Calculated properties

| Compound | Case | Functional | Remark | Core-level F 1s binding energy (from the vacuum level of the adsorbate-free surface, calibrated to one measured line) [eV] |
|---|---|---|---|---|
| monoclinic HfO2(001) after fluorination, with 7.6 F atoms/nm² in bridge sites | F atom (bonded to C, and to Hf of the surface) of intact adsorbed hexafluoroacetylacetone (enol), 0.95 nm⁻² coverage | r2SCAN ΔSCF on r2SCAN+rVV10 geometries | its lab check passed, but had no case like this; one of several forms of this termination; the surface is metastable, as it has a lower form; at best metastable, as a reacted form is lower | 694.07 |